Computed values

formula, symmetry, system, functional, remark, result
monoclinic HfO2, P21/c, "interstitial Li, net spin 1 μB at charge 0 and 0 μB at charge -1", DD-r²SCAN, one charge is never the lowest (negative U), mass-weighted lattice relaxation ΔQ between the 0 and -1 charge states 2.68 amu^½ Å; maximum displacement of any atom between the q = 0 and q = -1 geometries 0.16 angstrom
O_i near the a-HfO2/a-InGaZn4O7 interface, -, "0.5 Å into the amorphous InGaZn4O7 from interface 1, bonded to 1 Ga + 1 Hf + 1 O at charge 0, bonded to 1 Ga + 1 Hf + 2 Zn at charge -2", HSE06 hybrid DFT, one site in one model; the glass itself may hold the carrier; this method missed its lab check; includes rebonding, "1D configuration coordinate offset ΔQ, charge states 0/-2 9.3 amu^½ Å"